Calculated properties

germanium(II) selenide, ultrathin sheet, in-plane ε_xx = ε_yy = +1.5% by PBEsol => electron affinity 3.53 eV
BiSbTe3, ultrathin sheet, in-plane ε_xx = ε_yy = +3% by PBE => electron affinity 4.85 eV
WMoTe4, sheet by HSE03 => electron affinity 3.49 eV
ordered InSe0.5S0.5, ultrathin sheet by r²SCAN (remark: doubtful) => electron affinity 4.42 eV